Computed values

compound, space group, functional, net magnetic moment μ [μB per atom]
CaGa2O(BO3)2, R32, HSE06 hybrid DFT, 0.00
triclinic Ni3ZnSi2, P1, r2SCAN meta-GGA, 0.00
monoclinic SrSnGeO5, C2/c, r²SCAN+rVV10, 0.00
orthorhombic CsAsTeO6, Imma, HSE06 hybrid DFT, 0.00
monoclinic Cu2HgSnTe2Se2, C2, r2SCAN meta-GGA, 0.00
orthorhombic SrSc2Pt3, Pnma, r2SCAN meta-GGA, 0.00
RbLiSnO2, C2/m, r²SCAN+rVV10, 0.00
rhombohedral Gd2Zn17, R-3m, r2SCAN meta-GGA, 0.00
Hg3SiS2F6, P-3m1, r²SCAN+rVV10, 0.00
monoclinic Nb2BeGe, P21/m, r2SCAN meta-GGA, 0.00
orthorhombic Cu2CdSiSe3S, Pmn21, r²SCAN+rVV10, 0.00
Cu3O2, R-3m, r2SCAN meta-GGA, 0.19